Relaxed structures from a DFT study of C on Si's site near the interface of Al2O3 on 4H-SiC(0001)

They can include metastable forms and reference structures, such as a clean host or a free molecule. Learned potentials proposed many of the starting structures, and made any amorphous part.

A periodic cell (Al100C151H8O162Si149, charge +2), relaxed in HSE06:
570
Lattice="10.6706 11.0892 0 -11.5242 11.0892 0 0.2194 0.2714 24.2736" pbc="T T T"
C -7.275 15.239 0.005
C -3.369 11.884 0.129
C 7.728 11.881 0.118
C -0.75 3.109 0.199
C -3.777 3.757 0.201
C -4.618 6.654 0.22
C 0.38 8.292 0.17
C -5.534 9.598 0.188
C 5.523 9.614 0.2
C -1.222 14.192 0.231
C -4.233 14.833 0.218
C 3.85 15.539 0.182
C -0.025 19.299 0.204
C 0.034 0.085 0.277
C 2.187 2.299 0.334
C 1.344 5.331 0.28
C -7.681 7.506 0.279
C -2.467 8.931 0.268
C -8.542 10.447 0.27
C -0.413 11.214 0.302
C -6.352 12.523 0.317
C 4.734 12.633 0.33
C -2.887 19.999 0.267
C -1.633 6.01 0.401
C 2.546 10.597 0.356
C 1.763 13.475 0.379
C 0.844 16.345 0.369
C -2.082 17.071 0.437
C -5.072 17.76 0.418
C 4.567 5.354 0.481
Si -2.491 2.534 0.781
Si -6.364 6.195 0.777
Si 1.673 7.147 0.751
Si -4.228 8.393 0.807
Si -5.041 11.303 0.814
Si 6.033 11.376 0.819
Si -2.924 13.604 0.8
Si 5.183 14.383 0.848
Si 0.432 1.829 0.883
Si -3.364 5.459 0.895
Si 6.873 8.443 0.852
Si -7.196 9.195 0.914
Si 3.84 9.308 0.876
Si -10.251 9.889 0.89
Si 0.83 9.971 0.921
Si -2.124 10.694 0.877
Si 8.981 10.683 0.861
Si 0.014 12.959 0.887
Si -5.869 14.225 0.854
Si 1.257 18.115 0.868
Si 2.536 4.026 0.951
Si -0.381 4.785 1.018
Si -1.22 7.736 0.977
Si -8.048 12.124 0.974
Si 3.045 12.251 1.024
Si 2.198 15.179 1.007
Si -3.772 16.516 0.96
Si -1.633 18.793 1.001
Si -0.825 15.839 1.069
C 5.21 6.205 1.216
C -2.488 2.535 2.71
C -6.36 6.234 2.711
C 4.863 6.284 2.709
C 1.805 7.015 2.659
C -4.194 8.441 2.721
C 6.92 8.477 2.745
C 3.88 9.198 2.732
C -5.057 11.381 2.729
C 6.041 11.4 2.726
C -2.925 13.615 2.729
C -5.925 14.365 2.734
C 0.496 1.818 2.768
C 2.641 4.046 2.779
C -0.358 4.764 2.844
C -3.355 5.483 2.777
C -1.205 7.724 2.826
C -7.213 9.206 2.783
C -10.19 9.93 2.777
C 0.905 9.948 2.792
C -2.082 10.676 2.767
C 9.028 10.685 2.755
C -8.057 12.147 2.814
C 0.06 12.908 2.781
C 5.182 14.376 2.751
C -3.763 16.553 2.823
C 1.319 18.067 2.775
C 3.045 12.178 2.852
C 2.192 15.131 2.853
C -0.8 15.839 2.895
C -1.645 18.805 2.851
Si 3.093 5.793 3.335
Si -1.224 1.318 3.393
Si 0.918 3.528 3.436
Si -2.089 4.251 3.414
Si -5.072 5.011 3.39
Si 0.087 6.501 3.41
Si -2.931 7.212 3.404
Si -5.913 7.952 3.368
Si 5.213 8.007 3.387
Si -8.915 8.697 3.419
Si 2.187 8.719 3.4
Si -0.804 9.456 3.426
Si -3.783 10.162 3.389
Si 7.329 10.195 3.395
Si -6.755 10.908 3.416
Si 4.341 10.931 3.402
Si -9.771 11.65 3.416
Si 1.326 11.673 3.432
Si -1.654 12.398 3.403
Si -4.625 13.109 3.37
Si 6.47 13.138 3.364
Si -7.609 13.875 3.414
Si -5.456 16.072 3.425
Si 2.621 16.863 3.423
Si -3.354 18.305 3.429
Si -1.226 20.54 3.427
Si 3.493 13.907 3.451
Si 0.49 14.613 3.471
Si -2.506 15.318 3.457
Si -0.363 17.577 3.472
C 3.07 5.762 5.239
C -1.219 1.315 5.288
C 0.929 3.524 5.305
C -2.075 4.257 5.298
C -5.068 5.009 5.285
C 0.084 6.487 5.29
C -2.928 7.218 5.29
C -5.916 7.957 5.272
C 5.186 7.971 5.272
C -8.907 8.695 5.308
C 2.197 8.699 5.284
C -0.794 9.449 5.303
C -3.783 10.168 5.281
C 7.319 10.181 5.285
C -6.768 10.914 5.296
C 4.33 10.913 5.286
C -9.761 11.653 5.298
C 1.336 11.659 5.31
C -1.649 12.399 5.297
C -4.637 13.125 5.271
C 6.463 13.133 5.268
C -7.616 13.877 5.292
C 3.483 13.885 5.326
C 0.493 14.609 5.342
C -2.506 15.337 5.332
C -5.489 16.087 5.298
C 2.621 16.844 5.313
C -0.365 17.571 5.343
C -3.362 18.309 5.311
C -1.223 20.538 5.309
Si 0.49 1.796 5.927
Si -2.509 2.536 5.921
Si 2.636 4.029 5.908
Si -0.362 4.757 5.92
Si -3.359 5.496 5.918
Si -6.341 6.24 5.929
Si 4.764 6.243 5.912
Si 1.783 6.976 5.917
Si -1.218 7.718 5.912
Si -4.213 8.447 5.917
Si 6.89 8.461 5.927
Si -7.195 9.186 5.926
Si 3.903 9.195 5.923
Si -10.184 9.927 5.935
Si 0.914 9.93 5.927
Si -2.082 10.673 5.921
Si 9.022 10.68 5.926
Si -5.061 11.398 5.914
Si 6.038 11.41 5.913
Si -8.051 12.144 5.918
Si 3.048 12.152 5.926
Si 0.057 12.885 5.945
Si -2.938 13.616 5.935
Si -5.905 14.36 5.921
Si 5.195 14.375 5.924
Si 2.2 15.116 5.949
Si -3.78 16.582 5.938
Si -1.65 18.81 5.94
Si -0.794 15.841 5.958
Si 1.342 18.064 5.956
C 0.492 1.792 7.806
C 2.63 4.021 7.793
C -0.367 4.75 7.8
C -3.352 5.497 7.797
C 4.757 6.238 7.795
C 1.775 6.959 7.799
C -1.219 7.714 7.786
C -4.216 8.446 7.799
C 6.879 8.454 7.806
C -7.199 9.188 7.817
C 3.897 9.191 7.809
C 0.92 9.916 7.804
C -2.081 10.671 7.8
C 9.016 10.676 7.805
C -5.068 11.397 7.794
C 6.025 11.402 7.795
C -8.05 12.147 7.797
C 3.047 12.148 7.805
C 0.063 12.878 7.821
C -2.944 13.617 7.817
C 8.153 13.623 7.806
C -5.903 14.368 7.8
C 5.194 14.373 7.808
C 2.197 15.107 7.831
C -0.797 15.838 7.835
C -3.778 16.588 7.811
C 4.33 17.325 7.815
C 1.339 18.053 7.837
C -1.652 18.809 7.812
C 0.49 21.008 7.815
Si -0.805 3.016 8.422
Si 1.34 5.236 8.44
Si -1.647 5.996 8.43
Si -4.629 6.721 8.45
Si 3.474 7.464 8.442
Si 0.486 8.187 8.432
Si -2.509 8.941 8.427
Si 8.585 8.947 8.442
Si 2.619 10.428 8.447
Si -0.365 11.144 8.43
Si -3.375 11.888 8.44
Si 7.72 11.894 8.437
Si -6.339 12.638 8.419
Si 4.757 12.645 8.427
Si -9.32 13.381 8.43
Si -1.232 14.103 8.441
Si -7.186 15.599 8.426
Si 3.91 15.599 8.447
Si -5.057 17.814 8.449
Si -0.791 22.237 8.435
Si -5.49 9.675 8.455
Si 5.603 9.68 8.458
Si -8.479 10.426 8.451
Si 1.774 13.379 8.45
Si -4.201 14.877 8.457
Si 6.894 14.88 8.456
Si 0.91 16.327 8.474
Si -2.075 17.089 8.455
Si 3.047 18.553 8.46
Si 0.054 19.283 8.46
C -0.822 2.994 10.298
C 1.333 5.212 10.346
C -1.634 6.007 10.3
C -4.625 6.715 10.329
C 3.46 7.456 10.335
C 0.491 8.17 10.321
C -2.515 8.946 10.3
C 8.574 8.949 10.315
C 2.615 10.436 10.347
C -0.361 11.126 10.308
C -3.396 11.881 10.334
C 7.693 11.882 10.332
C -6.34 12.651 10.287
C 4.753 12.653 10.297
C -9.317 13.382 10.337
C -1.245 14.085 10.315
C -7.187 15.589 10.318
C 3.908 15.59 10.342
C -2.064 17.101 10.325
C -5.058 17.807 10.327
C -0.791 22.219 10.318
C -5.5 9.67 10.357
C 5.587 9.669 10.362
C -8.483 10.437 10.354
C 1.777 13.381 10.358
C -4.191 14.897 10.369
C 6.9 14.897 10.371
C 0.903 16.306 10.38
C 3.035 18.547 10.354
C 0.057 19.268 10.351
Si 0.482 1.777 10.889
Si 2.635 4.013 10.928
Si -0.407 4.729 10.928
Si 4.767 6.232 10.93
Si 1.758 6.927 10.946
Si -1.232 7.728 10.938
Si 3.879 9.177 10.95
Si 0.914 9.888 10.935
Si -2.088 10.661 10.895
Si 9.001 10.666 10.901
Si -8.029 12.166 10.948
Si 0.054 12.859 10.898
Si -2.957 13.601 10.899
Si 8.134 13.601 10.893
Si -5.892 14.365 10.906
Si 5.2 14.365 10.928
Si 4.345 17.324 10.945
Si -3.306 5.554 11.024
Si -4.214 8.432 10.985
Si 6.874 8.433 10.993
Si -7.208 9.182 10.952
Si -5.11 11.397 10.973
Si 5.978 11.396 10.98
Si 3.065 12.164 10.956
Si 2.206 15.104 10.954
Si -0.838 15.821 10.956
Si -3.742 16.647 11.033
Si 1.329 18.026 10.969
Si -1.668 18.824 10.965
Si 0.486 20.984 10.963
H 0.516 1.74 12.364
H 4.736 6.203 12.419
H 0.073 12.81 12.374
H 4.323 17.298 12.435
O -0.533 4.636 12.508
O -2.001 10.728 12.53
O 9.066 10.728 12.536
O -0.975 15.729 12.537
O 2.795 4.018 12.607
O -3.104 5.722 12.649
O 1.839 6.875 12.605
O -1.344 7.896 12.588
O -4.175 8.3 12.582
O 6.896 8.299 12.59
O -7.307 9.285 12.597
O 3.749 9.267 12.603
O 0.896 9.682 12.573
O -5.331 11.472 12.608
O 5.749 11.452 12.615
O 3.2 12.248 12.635
O -7.885 12.259 12.626
O -3.061 13.528 12.563
O 8.013 13.529 12.558
O -5.894 14.284 12.577
O 5.185 14.271 12.603
O 2.362 15.104 12.637
O 1.396 17.979 12.627
O -1.795 18.991 12.618
O 0.465 20.785 12.609
O -3.564 16.825 12.657
Al -2.98 7.421 13.531
Al -6.845 10.841 13.465
Al 4.236 10.842 13.482
Al -7.467 14 13.523
Al -1.735 4.038 13.642
Al 2.023 8.473 13.637
Al 3.603 13.977 13.562
Al -3.448 18.498 13.551
Al -0.931 9.424 13.652
Al -4.614 13.409 13.726
Al 6.467 13.416 13.747
Al -2.152 15.12 13.687
Al 1.553 19.546 13.683
Al -1.41 20.502 13.697
Al -1.948 12.098 13.763
Al 9.119 12.101 13.76
Al 2.553 5.386 13.923
Al 2.117 16.456 13.963
O -0.77 2.571 14.135
O -1.184 13.658 14.182
O -0.618 11.082 14.427
O 10.424 11.073 14.443
O -3.366 3.743 14.578
O -2.389 8.891 14.597
O -8.396 10.071 14.601
O 2.717 10.113 14.608
O -3.56 12.087 14.595
O 7.514 12.091 14.613
O -6.383 13.023 14.618
O -3.789 14.824 14.581
O -2.871 19.97 14.627
O 3.939 4.366 14.708
O 2.874 7.045 14.71
O 0.479 8.75 14.719
O 4.688 13 14.652
O 2.416 18.117 14.737
O 3.481 15.424 14.761
O 0.021 19.849 14.778
Al -10.049 10.953 14.864
Al 1.084 10.986 14.905
O -9.543 12.662 14.916
O 1.603 12.692 14.945
O 1.272 4.484 14.95
O -1.327 5.165 15.031
O 0.829 15.577 14.984
Al 0.699 2.733 15.068
O -5.978 10.483 15.147
Al 0.29 13.821 15.11
O -1.769 16.249 15.084
O -3.444 6.803 15.222
O 5.109 10.479 15.172
O -3.902 17.87 15.251
Al -3.111 5.119 15.68
Al -3.575 16.183 15.723
Al -4.42 11.17 15.773
Al 6.671 11.157 15.797
Al 0.137 5.422 15.957
Al -0.297 16.525 15.993
Al -7.304 9.575 16.056
Al 3.785 9.576 16.076
Al -2.942 8.368 16.197
Al -6.792 12.41 16.217
Al -3.405 19.426 16.228
Al 4.282 12.365 16.256
Al -7.091 15.428 16.393
Al 2.812 7.112 16.467
Al 0.351 8.572 16.507
Al 3.97 15.394 16.452
Al 2.386 18.202 16.493
O 0.934 6.845 16.573
O -10.557 10.597 16.632
O 0.514 17.941 16.62
Al -0.082 19.666 16.61
O -0.17 2.359 16.653
O 0.589 10.576 16.652
O -0.526 13.394 16.702
O -6.591 7.962 16.802
O 4.501 7.997 16.84
O 2.254 8.806 16.813
O -5.314 15.43 16.763
O 5.744 15.411 16.781
O -8.81 8.834 16.873
O -3.746 9.992 16.883
O 7.324 9.972 16.922
O -5.136 12.446 16.892
O 5.944 12.421 16.918
O -7.655 11.079 17.022
O -1.381 8.472 17.128
O 3.465 11.019 17.127
O -7.496 13.812 17.1
O 3.246 5.489 17.235
O 3.585 13.756 17.179
O -1.856 19.498 17.166
O -2.228 5.035 17.296
O 2.788 16.565 17.287
O -2.68 16.09 17.351
Al 0.199 0.886 17.535
O 0.336 4.67 17.631
Al -0.159 11.923 17.601
O -3.814 7.429 17.689
Al -4.686 14.012 17.698
Al 6.389 13.999 17.684
O -0.108 15.747 17.651
O -4.282 18.489 17.737
Al -1.085 3.545 17.758
Al -9.201 10.408 17.846
Al -1.491 14.589 17.773
Al 1.909 10.228 17.957
O -3.008 13.657 18.108
O 8.068 13.695 18.088
Al -5.483 7.742 18.172
Al 5.595 7.781 18.21
Al -2.492 6.435 18.338
Al 1.883 5.118 18.382
O -9.718 12.147 18.353
Al 1.427 16.189 18.433
Al -2.959 17.491 18.383
O 9.612 11.238 18.547
O 1.431 11.973 18.498
Al -8.269 13.142 18.535
O -1.447 11.162 18.565
Al 2.809 13.072 18.613
O 0.106 20.078 18.64
Al -4.023 10.285 18.659
Al 7.118 10.303 18.706
O 0.556 9.084 18.76
Al -1.245 9.073 18.938
O -5.591 9.444 18.86
O 5.571 9.43 18.998
Al -1.662 20.06 18.975
O 2.368 3.506 19.176
O 1.904 14.546 19.205
O -0.529 2.657 19.292
O 2.855 9.477 19.334
O -0.913 13.664 19.276
O -1.308 7.223 19.37
O -8.464 9.973 19.365
O -6.932 12.216 19.423
Al -2.376 12.495 19.418
Al 8.694 12.555 19.403
O -5.411 14.52 19.378
O 5.697 14.502 19.364
O -5.74 6.421 19.492
O -1.802 18.272 19.46
O 1.782 6.429 19.615
O 5.239 6.504 19.589
O -2.956 9.283 19.593
O 8.19 9.298 19.643
O -4.186 11.868 19.558
O 6.904 11.891 19.581
O 4.103 12.131 19.615
Al -6.835 10.412 19.654
O 1.229 17.476 19.694
O -2.977 5.48 19.756
Al 4.27 10.337 19.763
O -3.519 16.596 19.81
Al 1.336 19.454 19.819
Al -4.635 5.076 19.929
Al 1.616 8.334 20.024
Al -5.165 16.182 19.992
Al 0.987 2.846 20.105
Al 0.543 13.912 20.173
Al -5.591 13.036 20.404
Al 5.484 13.104 20.458
O -7.713 8.091 20.566
Al -1.658 6.307 20.885
Al -6.666 6.857 21.03
O -0.976 9.646 20.994
O -10.075 12.421 21.014
Al -2.225 17.372 20.976
O -1.333 20.739 21.023
Al 4.281 6.78 21.11
O 1.084 12.463 21.098
O 0.726 4.23 21.169
O -1.903 12.179 21.207
O 9.132 12.197 21.211
O 0.216 15.269 21.22
Al 1.591 5.912 21.41
Al -2.666 9.173 21.389
Al 8.47 9.172 21.44
O -6.629 10.287 21.423
Al 1.034 16.9 21.436
O 3.456 5.253 21.534
O 2.801 7.666 21.471
O 4.314 10 21.531
Al -0.328 11.282 21.5
Al 10.67 11.332 21.494
O 0.935 20.049 21.52
O 0 6.993 21.615
O 1.275 9.461 21.567
O -7.155 13.449 21.59
O 3.997 13.636 21.629
O 2.983 16.55 21.6
O -2.813 7.38 21.702
O -4.65 5.132 21.773
O -5.369 7.857 21.829
O -4.338 13.394 21.787
O 6.768 13.428 21.799
O -5.153 16.194 21.841
O -0.615 17.902 21.765
O -3.429 18.481 21.78
O -1.816 4.729 22.001
Al -8.086 9.258 22.019
O 7.163 10.322 21.966
O -3.89 10.352 21.964
O -2.336 15.776 22.029
O 5.434 7.744 22.104
Al -8.624 12.387 22.102
Al 2.552 12.557 22.152
Al 2.816 9.279 22.398
Al -3.265 12.001 22.382
Al 7.779 12.011 22.382
Al -3.42 3.966 22.504
Al -0.118 8.653 22.484
Al 5.693 9.529 22.534
Al -5.394 9.569 22.494
Al -7.688 14.919 22.476
Al -3.901 15.007 22.515
Al -0.481 19.601 22.517
Al -4.217 6.773 22.56
Al 3.522 15.168 22.625
Al -0.223 4.23 22.694
Al -4.784 17.811 22.695
Al -0.724 15.345 22.752
O -8.376 10.871 23.043
O 2.519 2.698 23.148
O -7.533 8.042 23.139
O -1.828 9.154 23.143
O 2.758 11.016 23.138
O -11.129 11.435 23.14
O -2.226 20.233 23.145
O 1.236 5.335 23.175
O -0.102 11.409 23.169
O 2.186 13.933 23.202
O 0.779 16.382 23.234
H -6.148 12.804 23.497
H 4.916 12.903 23.511
H -1.383 6.33 23.586
H -1.81 17.388 23.623
O 3.266 8.306 24.242
